Computed values

With r2SCAN, we obtain for TiSi<sub>2</sub> (titanium silicide) (P6<sub>2</sub>22) (C40-type, [0001] tensile loading, transverse and shear stresses relaxed) (remark: past the first instability in r2SCAN) a d(Si–Si) (most elongated Si–Si bond, tensile strain ε = 12.5%) of 2.787 Å, a d(Si–Si) (most elongated Si–Si bond, tensile strain ε = 15%) of 2.834 Å, a d(Si–Si) (most elongated Si–Si bond, tensile strain ε = 17.5%) of 2.882 Å, a d(Si–Si) (most elongated Si–Si bond, tensile strain ε = 20%) of 2.931 Å, a d(Si–Si) (most elongated Si–Si bond, tensile strain ε = 22.5%) of 2.978 Å and a d(Si–Si) (most elongated Si–Si bond, tensile strain ε = 25%) of 3.027 Å.